the P63mc phase of AlN incorporating 1.3×10²¹ C atoms per cm³ in place of 2.78% of its Al atoms (neutral dopant superlattice, lattice fixed at the undoped r2SCAN value, C$_{s}$ site, without SOC) was studied in HSE06 on r²SCAN geometries (remark: not checked against measurements), where its calculated lowest min.-spin in-gap IB mean energy, E − E$_{VBM}$ equals 0.91 eV, its calculated bottom of the lowest minority-spin dopant-induced band in the gap, with respect to the VBM equals 0.81 eV, its calculated maximum energy of the lowest minority-spin defect band in the gap above the valence band edge equals 0.97 eV, its occupied fraction of the lowest minority-spin defect band inside the band gap equals 100 %, its C site-projected fraction of the lowest minority-channel impurity band in the gap equals 0.0 % and its site-projected weight on the neighbors of C (lowest in-gap impurity band, minority spin) equals 68 %.